At the ωB97M-V/SMD//B3LYP-D4 level, the aqueous cleavage of the Ge-O bond of Ge(GeH3)(OH)2-OGeH3 (a cluster model of germanium's native oxide) by H2O2 (keeping its O-O bond) (3 extra explicit H2O, [etchant] = 1 M, associative pathway) (remark: this method missed its lab check; in ωB97M-V/SMD it lies below a neighboring minimum, so is no barrier from that side) shows a G_rel of the 1st TS (Ge–O formation with 2-fold H transfer, 25 °C, separated reactants as reference) of 78.4 kJ/mol, a ΔG(separated reactants → TS2) at 25 °C (H transfer) of 73.5 kJ/mol and a Gibbs free energy of TS3 (Ge-O bond cleavage) relative to the separated reactants at 25 °C of 43.1 kJ/mol. At the RPBE//rev-vdW-DF2 level, CH3N(CH2)CHC(CH2)O(ads) → CH3N(CH)CHC(CH2)O(ads) + H(ads) on NiSi(010) (Ni/Si termination, b < a < c) (remark: not checked against measurements) shows a reaction energy with each species adsorbed separately of 0.29 eV. According to transition-state theory with Eckart tunneling on ωB97M-V//ωB97X-D3(BJ), the gas-phase formation of MoO2(C2H5)I and Al(C2H5)2I from MoO2I2 and Al(C2H5)3 via ligand exchange (remark: not checked against measurements; overstated, as the saddle lies below the reactants) has a log10 P_rxn (per collision, T = 100 °C, high-pressure limit) of -2.7, a log10 P_rxn (per collision, T = 200 °C, high-pressure limit) of -3.7, a log10 P_rxn (per collision, T = 300 °C, high-pressure limit) of -4.3 and a log10 P_rxn (per collision, T = 400 °C, high-pressure limit) of -4.7. At the r²SCAN+rVV10 level, one CH4 molecule in amorphous phase of GeSe2 (saddle point at a single cell's diffusion bottleneck, whose center is 2.13 Å from the closest atom of the guest-free glass, closest contact d(H–Se) = 2.56 Å) (remark: a learned potential made the glass) shows a molecular Bader charge of -0.05 e, a length of the molecule's longest bond of 1.090 Å, a largest single-atom displacement of the glass network of 1.19 Å and a host strain energy of 0.66 eV. According to r²SCAN-D4//ωB97X-D3(BJ), the gas-phase ligand exchange MoHCp(CO)3 + Al(CH3)3 → Mo(CH3)Cp(CO)3 + AlH(CH3)2 (remark: not checked against measurements) has an enthalpy of the singlet transition state relative to the separated reactants at 298 K of 165.4 kJ/mol. At the DFT (r2SCAN) level, the La_{Zr}–Y_{Zr} pair in HZO [Pc, #7] (defect with net charge 0 in the polar orthorhombic polymorph, (001) planes occupied alternately by hafnium and zirconium) (remark: such values missed their lab check) shows an O 1s binding energy shift relative to defect-free bulk in the initial-state approximation (single atom 1.7 Å from the defect centre) of 2.63 eV, an O 1s binding energy shift relative to defect-free bulk in the initial-state approximation (single atom 1.9 Å from the defect centre) of -0.12 eV, an O 1s binding energy shift relative to defect-free bulk in the initial-state approximation (single atom 2.3 Å from the defect centre) of -0.30 eV, an O 1s core-electron binding energy shift ΔCEBE referenced to defect-free bulk (initial-state model, mean of 2 atoms at a distance of 2.7 Å from the defect centre) of -0.14 eV, an O 1s binding energy shift relative to defect-free bulk in the initial-state approximation (single atom 2.8 Å from the defect centre) of -0.32 eV and an O 1s binding energy shift relative to defect-free bulk in the initial-state approximation (single atom 3.0 Å from the defect centre) of 2.92 eV. At the transition-state theory with Eckart tunneling on ωB97M-V//ωB97X-D3(BJ) level, the gas-phase abstraction Ru(EtCp)(dmpd) + F → Ru(CH3C(CH2)CHC(CH2)CH2)(EtCp) + HF (dmpd: 2,4-dimethylpentadienyl) (remark: not checked against measurements; in ωB97M-V at 300 °C it's limited by collisions, so only an upper bound; overstated, as the saddle lies below the reactants) shows a log10 P_rxn (per collision, T = 100 °C, high-pressure limit) of 0.0, a log10 P_rxn (per collision, T = 200 °C, high-pressure limit) of 0.0, a log10 P_rxn (per collision, T = 300 °C, high-pressure limit) of 0.0 and a log10 P_rxn (per collision, T = 400 °C, high-pressure limit) of 0.0. At the RPBE//r²SCAN+rVV10 level, the reaction Sn(OCH3)3* + F* → Sn vacancy + SnF(OCH3)3(g) at a top Sn atom (originally bonded to 5 O and 1 F) on fluorinated rutile SnO2(110), with 9.3 F per nm² (1.29 nm² cell) (remark: not checked against measurements; a state may be metastable; sensitive to the slab's thickness; the last uptake includes an O atom's return to its site) shows an energy cost of releasing the etch product from the surface into the gas phase of 0.73 eV. At the DFT (r2SCAN) level, the Si_{Hf}–Si_{Hf} pair in monoclinic hafnium oxide [P21/c, #14] (charge +1, C1 symmetry, atom: the defect's Si with the longer distance to its nearest O, with 5 O as neighbours) shows an Einstein frequency along the stiffest axis (all other atoms fixed) of 552 cm^-1, a ν̃_E (intermediate-stiffness axis, all other atoms fixed) of 493 cm^-1 and a single-atom vibrational frequency in the softest direction with all other atoms frozen of 427 cm^-1. According to transition-state theory on r²SCAN+rVV10, the reaction Si-O + H2S → Si-SH + H-O of one molecule with one Si-O bond in amorphous phase of HfSiO4 (scissile Si–O bond of 1.61 Å, picked for low TS and product energy, attacked Si bound to 4 O, leaving O bound to 1 Si and 1 Hf at an angle of 137° to the bond) (remark: not checked against measurements; a learned potential made the glass; other bonds change too; may be several orders of magnitude too high; the search is unsure in glasses with a metal; the highest of 2 saddles; the attacked bond doesn't fully break; a higher saddle may lie on the way; no tunnelling or back reaction) has a common logarithm of the rate per bond in s⁻¹ at sorption equilibrium with 1 bar of gas at 25 °C of 2.9. At the TASK on r²SCAN geometries level, cubic BN (F-43m) with C on 3.12% of the N sites (2.7×10²¹ cm⁻³) (periodic array of neutral dopants, at the undoped r2SCAN lattice, site symmetry -43m, no spin-orbit coupling) (remark: not checked against measurements; another form is close in energy, and other methods may prefer it) shows a number of free holes contributed by each dopant atom of 1. At the RPBE level, ruthenium [Fm-3m, #225] (sheared along [11-2] on (111) with all other stress components relaxed to a constant 2 GPa hydrostatic tension, stress and strain in excess of their hydrostatic values) (remark: past the first instability in r2SCAN) shows a Cauchy shear stress τ under 10.5% shear deformation of 13.8 GPa, a Cauchy shear stress τ under 14% shear deformation of 17.4 GPa, a Cauchy shear stress τ under 17.5% shear deformation of 19.9 GPa, a Cauchy shear stress τ under 21% shear deformation of 20.9 GPa and a Cauchy shear stress τ under 24.5% shear deformation of 20.2 GPa. At the DFT (r2SCAN) level, an O atom (bonded to 3 In and 1 Ga; 2.23 Å from the defect) at interstitial H (charge -1; as a hydroxyl; nearest metals Zn at 2.5 Å, Zn at 2.5 Å, In at 2.7 Å, Ga at 2.7 Å and Zn at 3.2 Å) in amorphous In-Ga-Zn oxide (In:Ga:Zn = 2:1:3) (remark: such values missed their lab check; a learned potential made the glass; it may ionize in a larger cell; metals trap two of the electrons, and in HSE06 such forms are almost never as stable as charge +1; the sign means little, as η is near 1) shows an electric quadrupole coupling constant C_Q of the O-17 nucleus of 2.70 MHz and an asymmetry ηQ of the quadrupole coupling tensor of 0.99. At the LAK on r²SCAN geometries level, an In atom (bonded to 6 O; to 5 O without the defect; 3.85 Å from the defect) at an O vacancy (charge 0; the missing O was bonded to 2 In and 2 Ga; nearest metals In at 1.7 Å, Ga at 1.7 Å, In at 2.1 Å, Ga at 2.9 Å and Ga at 3.6 Å) in a-InGaO (In:Ga = 2:1) (remark: such values missed their lab check, which had only other elements; a learned potential made the glass; includes a lasting rearrangement of the glass) shows a ¹¹⁵In nuclear quadrupole coupling constant (C_Q) of 105 MHz. At the HSE06+rVV10 on r²SCAN+rVV10 geometries level, an Na adatom on a free-standing 1H-MoS2 monolayer with a single top-side S vacancy, biaxially stretched by 6% (at the site where it settles coming from above, 80 atoms per repeat unit of the sheet) shows a highest occupied level relative to vacuum on the atom side of -5.67 eV and an absolute LUMO level on the vacuum scale, atom side of -4.82 eV. At the DFT (r2SCAN) level, ZnS (wurtzite), Cd content 8.33% of cation sites (stress-free, Zn44Cd4S48 SQS supercell, one configuration) (remark: not checked against measurements) shows a stiffened longitudinal acoustic velocity along c of 5.87 km/s. According to r²SCAN with semicore states, an In atom (bonded to 6 O at 2.16 to 2.57 Å) in a-InGaZnO (In:Ga:Zn = 5:1:3) (pristine, quenched model 6) (remark: such values missed their lab check, which had only other elements; a learned potential made the glass) has a ¹¹⁵In nuclear quadrupole coupling constant (C_Q) of -161 MHz. According to HISS, a Zn_{Y} center in C-type yttrium oxide (6-fold O-coordinated Y site, mean distance 2.28 Å, total magnetic moment 0 μB for q = -1 and 1 μB for q = -2) (remark: it has rearranged away from the named sites; one charge is never the lowest (negative U); one vibration describes it poorly; such values missed their lab check) has a Huang–Rhys factor for lattice relaxation after the charge-state change -2 → -1, evaluated in charge state -1 of 83, an effective vibrational quantum ħΩ at charge -1 along the generalized coordinate Q between charge states -1 and -2 of 19 meV and an effective vibrational quantum ħΩ at charge -2 along the generalized coordinate Q between charge states -1 and -2 of 24 meV. At the r²SCAN+rVV10 level, a free-standing (0001) film of 4 cation layers cut from hexagonal (P-3m1) La2O3 (3.9 × 3.9 × 6.1 Å cell setting, 2×2 lateral supercell, uptake of 3 NH3 per 53 Å² of each surface) (remark: not checked against measurements) shows a cation layer 1–2 spacing change vs. bulk (layer 1 at surface, avg. of both sides) of -0.1 % and a cation layer 2–3 spacing change vs. bulk (layer 1 at surface, avg. of both sides) of 0.3 %. According to DFT (r2SCAN), dissolved Ge in TiB2 [P6/mmm] (rich limits set by the pure elements or spontaneous vacancies, ignoring other compounds) (remark: not checked against measurements; may not be converged with the cell's size; this route is in doubt) has an activation energy for interstitial diffusion at equilibrium under Ti-rich conditions, referenced to the most stable site of 10.73 eV and an activation energy for interstitial diffusion at equilibrium under B-rich conditions, referenced to the most stable site of 9.33 eV. According to ωB97X-D3(BJ), gaseous TeMe(NiPr2) (name: (diisopropylamido)(methyl)tellurium) has a zero-point energy of 6.335 eV. According to RPBE on rescaled rev-vdW-DF2 geometries, inward diffusive transport of O at the mixed Si–Ti termination of Ti5Si3(0001) (2.1 O nm⁻², initial state: lowest-energy site ≤ 2.15 Å deep, final state: lowest-energy site 2.15–4.3 Å deep) (remark: not checked against measurements) has an Ea (overall, without ZPE) of 2.41 eV. According to hybrid DFT (HSE06), the P_{Ge}–V_{Si} pair in zinc blende SiGe (alloy with ordered site occupancy, spin-only moment 0 μ_B at charge state +1, 1 μ_B at charge state 0) has a ΔQ (+1/0) of 2.61 amu^½ Å and a ΔR_max between charge states +1 and 0 of 0.23 Å. According to r²SCAN+rVV10, the band of the C-C stretch of CH3 bonded to C (mixed with the wag of CH2 bonded to C and Ru; rock of CH2 bonded to C and Ru; the higher in wavenumber of 2 such; one mode per cell) at the reacting site after the step Ru(dmbd)(CO)3 → Ru(dmbd)(CO)2* + CO* (dmbd = 2,3-dimethylbutadiene) on clean (111) surface of aluminum (1.1 nm² surface cell) (remark: such values missed their lab check in r2SCAN+rVV10; the product may have lower forms) has a harmonic vibrational wavenumber ν̃ of 914 cm^-1. According to RPBE, a Si dangling bond (backed by two O and one Si) near the interface of SiO2 on Si(110) (1.4 Å into the amorphous SiO2 from interface 1, total charge 0, reaction: Si• + HF → Si-F + H) (remark: one path at one site in one model; not checked against measurements) has a ΔE_rxn (separated reactants → separated products) of -0.21 eV. According to DFT (r2SCAN), an extra V atom in amorphous Ta50Si20N30 (relaxed from the largest voids, mean over sites) (remark: this method missed its lab check; a learned potential made the glass; an estimate, as the glass settled further at some sites; single hops understate the barrier to diffusion) has a solution energy at the easiest hop's saddle against bulk V of 1.12 eV. At the ωB97X-D3(BJ) level, the transition state of the gas-phase ligand exchange Nb(CH3)3Cl2 + SiH3N(CH3)2 → Nb(N(CH3)2)(CH3)3Cl + SiH3Cl (singlet path) shows a Si···Cl separation in the nascent bond of 2.13 Å and a Mayer bond order (MBO) of the Si–Cl bond being formed of 0.89. According to r²SCAN+rVV10, Si-Ti co-doped m-HfO2 (P21/c), 3.12 cat% Si and 3.12 cat% Ti (stress-free, Hf30SiTiO64 SQS supercell, one configuration) has a d_mean(O), bond length of 2.098 Å. At the transition-state theory with Eckart tunneling on PBE0-D3(BJ)//ωB97X-D3(BJ) level, the gas-phase abstraction reaction of B(CH3)3 with CH3 to give B(CH2)(CH3)2 and CH4 shows a log10 of the high-pressure-limit rate constant (cm³ molecule⁻¹ s⁻¹) at 100 °C of -15.8, a log10 of the high-pressure-limit rate constant (cm³ molecule⁻¹ s⁻¹) at 200 °C of -15.2, a log10 of the high-pressure-limit rate constant (cm³ molecule⁻¹ s⁻¹) at 300 °C of -14.8 and a log10 of the high-pressure-limit rate constant (cm³ molecule⁻¹ s⁻¹) at 400 °C of -14.4. According to RPBE, In diffusion in bulk Cu (remark: the same calculation in r2SCAN missed its lab check) has an excess energy of In on a substitutional site over the most favorable In configuration there of 0.00 eV and an energy of the In_Cu–V_Cu pair relative to the most stable In state there of 0.75 eV. At the r²SCAN + one-dimensional multiphonon theory with HSE06 coupling level, a Tc_{Zr} center in monoclinic zirconia (M_tot = 0 μ_B at q = +3, M_tot = 1 μ_B at q = +2) (remark: the host also self-traps holes; other routes probably dominate; the repulsion is overstated; such values missed their lab check badly, and real capture can be far faster) shows a σp (direct multiphonon, 300 K, q = +2) of 6.8e-23 cm². According to HISS, O vacancy in the vicinity of the a-SiO2/a-La2O3 interface (1.5 Å deep in the a-La2O3 layer measured from interface 2, bonded to 4 La) (remark: one site in one model; a metastable level in HSE06; a nearby site is lower; a lower state of another sort isn't counted; not converged with the cell's size; a lower structure may be missing; the same calculation in HSE06 missed its lab check) has a (+2/0) charge transition level above the a-La2O3 VBM of 4.04 eV.